{"formula": "ScZr3Rh12", "sg": "P4/mmm", "case": "neutral Rh vacancy (site 3 of 5), 32-atom cell, from the pure elements", "xc": "r2SCAN+D3(BJ)", "formation energy [eV]": 2.40}
{"formula": "HfZrCTe", "sg": "#164", "case": "neutral hafnium on the zirconium site (Hf_Zr), 32-atom simulation cell, with respect to the elemental phases", "xc": "hybrid DFT (HSE06)", "remark": "doubtful: it includes the strain energy of another functional's geometry", "formation energy [eV]": 0.25}
{"formula": "HfZrS2Se2", "sg": "#11", "case": "neutral zirconium on the hafnium site (Zr_Hf), 24-atom simulation cell, with respect to the elemental phases", "xc": "optB88-vdW", "remark": "doubtful: it includes the strain energy of another functional's geometry", "formation energy [eV]": 0.13}
{"formula": "Zr2PtGa3", "sg": "#194", "case": "neutral platinum vacancy (V_Pt), 36-atom simulation cell, with respect to the elemental phases", "xc": "N12", "remark": "doubtful: it includes the strain energy of another functional's geometry", "formation energy [eV]": 3.31}
{"formula": "Ca2Pd4AgSb3", "sg": "#115", "case": "neutral silver on the palladium site (Ag_Pd) (site 3 of 3), 30-atom simulation cell, with respect to the elemental phases", "xc": "WC", "remark": "doubtful: it includes the strain energy of another functional's geometry", "formation energy [eV]": 0.86}
{"formula": "Ba2Pd6BSb", "sg": "C2/m", "case": "neutral B interstitial, 30-atom cell, from the pure elements", "xc": "DFT (r2SCAN)", "formation energy [eV]": 0.75}
{"formula": "PbSn2SSe2", "sg": "#139", "case": "neutral tin vacancy (V_Sn), 30-atom simulation cell, with respect to the elemental phases", "xc": "PET-OMat-S (machine-learned potential)", "formation energy [eV]": 0.70}
{"formula": "Ti6TaAlC4", "sg": "#187", "case": "neutral interstitial hydrogen (H_i), 48-atom simulation cell, with respect to the elemental phases", "xc": "r2SCAN+D3(BJ)-ATM", "formation energy [eV]": -0.79}
{"formula": "Al3P2As", "sg": "#6", "case": "neutral phosphorus on the aluminum site (P_Al) (site 3 of 6), 48-atom simulation cell, with respect to the elemental phases", "xc": "DFT (r2SCAN)", "formation energy [eV]": 3.45}
{"formula": "CdZnO2", "sg": "#160", "case": "neutral zinc on the cadmium site (Zn_Cd) (site 2 of 2), 32-atom simulation cell, with respect to the elemental phases", "xc": "DFT (r2SCAN)", "formation energy [eV]": -0.97}
{"formula": "HfGaS", "sg": "#129", "case": "neutral gallium vacancy (V_Ga), 24-atom simulation cell, with respect to the elemental phases", "xc": "BEEF-vdW", "remark": "doubtful: it includes the strain energy of another functional's geometry", "formation energy [eV]": 1.14}
{"formula": "Au12Cu3Zn", "sg": "#123", "case": "neutral copper on the gold site (Cu_Au) (site 5 of 5), 32-atom simulation cell, with respect to the elemental phases", "xc": "PET-OMAD-S (machine-learned potential)", "formation energy [eV]": 0.05}
{"formula": "Sr2Zn3Ga5", "sg": "#115", "case": "neutral zinc vacancy (V_Zn) (4-fold site), 30-atom simulation cell, with respect to the elemental phases", "xc": "DFT (LDA)", "remark": "doubtful: it includes the strain energy of another functional's geometry", "formation energy [eV]": 1.19}
{"formula": "Ag2CuPO4", "sg": "#1", "case": "neutral oxygen vacancy (V_O) (site 3 of 4), 32-atom simulation cell, with respect to the elemental phases", "xc": "DFT (PBEsol)", "formation energy [eV]": 3.21}
{"formula": "InGa6As7", "sg": "#160", "case": "neutral gallium vacancy (V_Ga) (site 1 of 6), 42-atom simulation cell, with respect to the elemental phases", "xc": "PET-OMat-S (machine-learned potential)", "formation energy [eV]": 2.93}
{"formula": "Cu2SiTe4", "sg": "#121", "case": "neutral silicon vacancy (V_Si), 35-atom simulation cell, with respect to the elemental phases", "xc": "hybrid DFT (HSE06)", "remark": "doubtful: it includes the strain energy of another functional's geometry", "formation energy [eV]": 1.34}
{"formula": "CaLa3Fe4O12", "sg": "Pm", "case": "neutral O vacancy (site 2 of 8), 40-atom cell, from the pure elements", "xc": "hybrid DFT (HSE06)", "remark": "doubtful: it includes the strain energy of another functional's geometry", "formation energy [eV]": 1.71}
{"formula": "W5Mo5Ge6", "sg": "#1", "case": "neutral tungsten on the molybdenum site (W_Mo) (6-fold site), 32-atom simulation cell, with respect to the elemental phases", "xc": "DFT (LDA)", "remark": "doubtful: it includes the strain energy of another functional's geometry", "formation energy [eV]": 0.43}
{"formula": "La2Ag3Cu2", "sg": "C2/m", "case": "neutral La vacancy, 28-atom cell, from the pure elements", "xc": "hybrid DFT (HSE06)", "remark": "doubtful: it includes the strain energy of another functional's geometry", "formation energy [eV]": 2.25}
{"formula": "Zn4SSe3", "sg": "#156", "case": "neutral selenium vacancy (V_Se) (site 2 of 3), 32-atom simulation cell, with respect to the elemental phases", "xc": "DFT (PBEsol)", "formation energy [eV]": 3.50}
{"formula": "Mg2Nb2O7", "sg": "#2", "case": "neutral oxygen vacancy (V_O) (site 5 of 7), 44-atom simulation cell, with respect to the elemental phases", "xc": "optB88-vdW", "remark": "doubtful: it includes the strain energy of another functional's geometry", "formation energy [eV]": 5.92}
{"formula": "HfTi3C2N2", "sg": "#123", "case": "neutral carbon on the nitrogen site (C_N) (next to 6 Ti), 32-atom simulation cell, with respect to the elemental phases", "xc": "PET-MAD-S 1.6 (machine-learned potential)", "formation energy [eV]": 1.61}
{"formula": "Co2GeSi", "sg": "#146", "case": "neutral cobalt vacancy (V_Co) (site 3 of 4), 32-atom simulation cell, with respect to the elemental phases", "xc": "DFT (r2SCAN)", "remark": "doubtful: the cells may be in different spin or electronic states, so their differences needn't come from the stated change", "formation energy [eV]": 0.88}
{"formula": "Hf2TiInN", "sg": "#123", "case": "neutral hafnium on the titanium site (Hf_Ti), 30-atom simulation cell, with respect to the elemental phases", "xc": "hybrid DFT (HSE06)", "remark": "doubtful: it includes the strain energy of another functional's geometry", "formation energy [eV]": 0.43}
{"formula": "In2Al2P3As", "sg": "Cmm2", "case": "neutral Al-on-In antisite, 32-atom cell, from the pure elements", "xc": "revTPSS", "remark": "doubtful: it includes the strain energy of another functional's geometry", "formation energy [eV]": -0.80}
{"formula": "Fr2RbGaF6", "sg": "#225", "case": "neutral francium vacancy (V_Fr), 30-atom simulation cell, with respect to the elemental phases", "xc": "DFT (r2SCAN)", "formation energy [eV]": 7.10}
{"formula": "In6N5As", "sg": "#156", "case": "neutral nitrogen vacancy (V_N) (site 3 of 5), 36-atom simulation cell, with respect to the elemental phases", "xc": "hybrid DFT (HSE06)", "remark": "doubtful: it includes the strain energy of another functional's geometry", "formation energy [eV]": 1.91}
{"formula": "Sc2Ni3Sn2", "sg": "#160", "case": "neutral nickel vacancy (V_Ni) (11-fold site), 28-atom simulation cell, with respect to the elemental phases", "xc": "hybrid DFT (HSE06)", "remark": "doubtful: it includes the strain energy of another functional's geometry", "formation energy [eV]": 0.81}
{"formula": "Nb3Mo13", "sg": "Amm2", "case": "neutral Mo vacancy (site 5 of 7), 32-atom cell, Mo-rich", "xc": "r2SCAN+SOC", "remark": "doubtful: it includes the strain energy of another functional's geometry", "formation energy [eV]": 3.41}
{"formula": "Sr3Ga3N5", "sg": "P-1", "case": "neutral N vacancy (site 2 of 5), 44-atom cell, from the pure elements", "xc": "PET-OMat-S (machine-learned potential)", "formation energy [eV]": 1.55}
{"formula": "YScRhPt", "sg": "#99", "case": "neutral rhodium vacancy (V_Rh), 32-atom simulation cell, with respect to the elemental phases", "xc": "DFT (r2SCAN)", "formation energy [eV]": 1.77}
{"formula": "In2Al6P5As3", "sg": "#156", "case": "neutral indium vacancy (V_In) (next to 4 P), 64-atom simulation cell, with respect to the elemental phases", "xc": "SCAN", "remark": "doubtful: it includes the strain energy of another functional's geometry", "formation energy [eV]": 4.00}